- calcium ferrite-type Al2CaO4: PBEsol (remark: without LO-TO splitting) highest optical phonon frequency at Γ 769 cm⁻¹
- ZnCd2MgSe4 (R3m), at the lattice parameters of MgCd2ZnS4: r²SCAN (remark: without LO-TO splitting) highest optical phonon frequency at Γ 368 cm⁻¹
- FeRhTa (P63/mmc): HSE06 (remark: without LO-TO splitting) highest optical phonon frequency at Γ 295 cm⁻¹
- ZnCoBa2O2Se2 (P3m1): r²SCAN (remark: not the ground state; without LO-TO splitting) highest optical phonon frequency at Γ 620 cm⁻¹
- MoV2TaO6 (R3): PBEsol (remark: doubtful: it relaxed to a cell whose proportions differ from the given one's by over 8%; without LO-TO splitting) highest optical phonon frequency at Γ 662 cm⁻¹
- GaSiO3 (P-31m), strained +0.75% in shear between [0001] and [11-20]: r2SCAN+D4 (remark: without LO-TO splitting) highest optical phonon frequency at Γ 834 cm⁻¹
- YNiRh (P-6m2): PBEsol (remark: without LO-TO splitting) highest optical phonon frequency at Γ 308 cm⁻¹
- BiAgLi2Br6 (R3), ε_biax = +3% in the (0001) plane: r²SCAN (remark: without LO-TO splitting) highest optical phonon frequency at Γ 209 cm⁻¹
- TlBiSe3 (R3m), at the lattice parameters of BiInSe3: PET-OMAD-S+D3(BJ) (machine-learned potential) (remark: without LO-TO splitting) highest optical phonon frequency at Γ 176 cm⁻¹
- GaTi2Sb3 (P-4m2), at the lattice parameters of Zr2GaSb3: PET-OMAD-S (machine-learned potential) (remark: without LO-TO splitting) highest optical phonon frequency at Γ 204 cm⁻¹
- TaN (P-62m), (0001) plane strained biaxially by +1.6%, remaining dimensions unchanged: PBEsol (remark: without LO-TO splitting) highest optical phonon frequency at Γ 659 cm⁻¹
- V2Ru3 (I4/mmm): r²SCAN (remark: without LO-TO splitting) highest optical phonon frequency at Γ 324 cm⁻¹
- FeGe2 (I4/mcm), at 9 GPa: PBEsol (remark: without LO-TO splitting) highest optical phonon frequency at Γ 345 cm⁻¹
- VP4 (C2/c), ε_biax = -1.6% in the (100) plane: PET-OMat-S (machine-learned potential) (remark: without LO-TO splitting) highest optical phonon frequency at Γ 476 cm⁻¹
- Ni2Mo (Cmcm), at the lattice parameters of MoRh2: MACE-MPA-0 (machine-learned potential) (remark: without LO-TO splitting) highest optical phonon frequency at Γ 165 cm⁻¹
- CdSnTe2 (P3m1), ε_biax = +1.5% in the (0001) plane: rVV10 (remark: without LO-TO splitting) highest optical phonon frequency at Γ 159 cm⁻¹